Cd substituting for Ga in YScGaN3 in P3m1 (1 in 4) was studied in LDA (remark: doubtful: it includes the strain energy of another functional's geometry), where its energy of substitution equals 2.51 eV.

Within PET-OMat-S (machine-learned potential), a K-for-Ag substitution in LiAgGa2Te4 in I-4 (1 in 4) is found to have an energy of substitution of -0.56 eV.

Within LDA, a N-for-S substitution in In3GaSe3S in P3m1 (under -3% of biaxial strain in the (0001) plane (on the ordered crystal's own axes), 1 in 4) (remark: doubtful: it includes the strain energy of another functional's geometry) is found to have an energy of substitution of 2.44 eV.

Within r2SCAN, a N-for-O substitution in alpha-PbO2-type titanium dioxide (1 in 16) is found to have an energy of substitution of 5.01 eV.

Within PBE+D3(BJ), O substituting for N in Ga2Al2NP3 in C2 (1 in 4) (remark: doubtful: it includes the strain energy of another functional's geometry) is found to have an energy of substitution of -1.16 eV.

Within PW91, a Li-for-Na substitution in Na2CaOF2 in P4/mmm (1 in 8) is found to have an energy of substitution of -0.36 eV.

Within PBE, a F-for-S substitution in Y4P2S3 in P-6m2 (1 in 9) (remark: doubtful: it includes the strain energy of another functional's geometry) is found to have an energy of substitution of -2.51 eV.

Within PBE, Cl substituting for S in zinc-blende ZnS in F-43m (1 in 16) is found to have an energy of substitution of 1.53 eV.

A Nb-for-Ta substitution (next to 6 N) in Ta3CN2 in P-6m2 (1 in 12) was studied in PBE, where its energy of substitution equals -0.06 eV.

A Sb-for-Te substitution (next to 2 Be and 2 Hg) in BeHgZn2Te4 in Pmm2 (1 in 16) was studied in PBEsol, where its energy of substitution equals 0.96 eV.

An O-for-C substitution in Hf2CSi in Imm2 (1 in 8) was studied in SevenNet-0 (machine-learned potential), where its energy of substitution equals -2.99 eV.

Within SevenNet-0+D3(BJ) (machine-learned potential), a Se-for-Br substitution in P-gold(I) bromide (under +1.2% of biaxial strain in the (001) plane, 1 in 16) is found to have an energy of substitution of 0.75 eV.

Within PBEsol, an As-for-Si substitution (next to 6 Co and 3 Pd) in CoPdSi in P-62m (1 in 9) is found to have an energy of substitution of 0.79 eV.

Within r2SCAN, a Te-for-S substitution in ordered ZnS0.5Se0.5 in P-4m2 (1 in 8) is found to have an energy of substitution of 1.06 eV.

A Pb-for-Al substitution (site 2 of 2) in InGaAl2O6 in R3 (1 in 8) was studied in MACE-MPA-0+D3(BJ) (machine-learned potential), where its energy of substitution equals 6.69 eV.

Within MACE-MPA-0 (machine-learned potential), a Mn-for-Cu substitution in Heusler ScCu2In in Fm-3m (1 in 16) is found to have an energy of substitution of 0.91 eV.